{"compound": "B20 CoSi(001) / 7 atomic planes of N-terminated rock-salt TiN(111) / B20 CoSi(001) junction", "system": "bottom/middle/top, surface cell ratio 5:12:5, ε_max = 2.4%, in-plane rotation of close-packed rows between adjacent crystals 7° (lower interface), 7° (upper interface)", "method": "r²SCAN", "remark": "an idealized interface", "net Bader charge per area of the lower CoSi [e/nm²]": 7.8, "net Bader charge per area of the TiN [e/nm²]": -15.6, "net Bader charge per area of the upper CoSi [e/nm²]": 7.8}